First-principles data

HfSi2O6 (C2), (001) biaxial strain, ε_∥ = +1.6%, ε_⊥ = 0; HSE06@PBE; calculated band gap 6.7 eV
ordered Sn0.5Ge0.5Se (Pmn21), under biaxial strain of +3.6% in the (010) plane; HSE06@PBE; calculated band gap 1.3 eV
thortveitite-type yttrium disilicate; HSE06@PBE; calculated band gap 6.6 eV
tin monophosphide (Fm-3m), cell parameters taken from SnAs; LDA; calculated band gap 0.0 eV